Simulation summary

| crystal | system | theory | remark | thermodynamically stable charge state at E_F = E_VBM of orthorhombic HfO2 [e] | favoured charge state with the Fermi level at the conduction band edge of orthorhombic HfO2 [e] |
|---|---|---|---|---|---|
| O vacancy with 2 La in place of 2 Hf beside it near the interface of orthorhombic HfO2(100) on amorphous SiO2 | at a depth of 0.3 Å in orthorhombic HfO2, measured from interface 1 | TASK | one site in one model; shallow levels aren't counted | 2 | -2 |